bare MnO(100), reaction Mn* + NbF5(g) → [1 Nb in Mn's place, with 3 F adsorbed]* + MnF2(g) at a top Mn atom (originally bonded to 5 O), 1.35 nm² cell / HSE06-D3(BJ)//r²SCAN+rVV10 (remark: not checked against measurements) / reaction energy of the conversion -0.25 eV
bare r-SnO$_2$(110) (r = rutile), reaction Sn* + GeCl4(g) → [1 Ge in Sn's place]* + SnCl4(g) at a top Sn atom (originally bonded to 5 O), 1.29 nm² cell / HSE06-D3(BJ)//r²SCAN+rVV10 (remark: not checked against measurements; sensitive to the slab's thickness) / reaction energy of the conversion 0.40 eV